Simulation summary

Cu₄Zn₃ (I4/mmm) by SG4 → DOS within ~0.4 eV of EF 0.265 states/eV per atom
AuCu₇ (Fm-3m), neutral Au vacancy, periodic cell with 32 atoms by r2SCAN+SOC → DOS within ~0.4 eV of EF 0.304 states/eV per atom